With DFT (PBEsol), we obtain for the Pt_Sn defect in stannite-type CZTSe (1 in 4) a ΔE_sub of 1.5 eV.